r2SCAN+rVV10 gives the band of the antisymmetric C-H stretch of CH3 bonded to Si (6 modes per cell) at the reacting site before the step O-SiMe3* + MoO2Cl2 → O-MoO2Cl* + SiMe3Cl (earlier: SiMe3(NMe2) binds at O-H and loses NMe2 as HNMe2) on low-cristobalite SiO₂(101) (single-silanol coverage: 4.9 nm⁻²) (1.6 nm² per periodic cell) a mean length of the stretching bonds of 1.095 Å and a Cartesian force constant between the bond's two atoms (along the bond) of 30.0 eV/Å².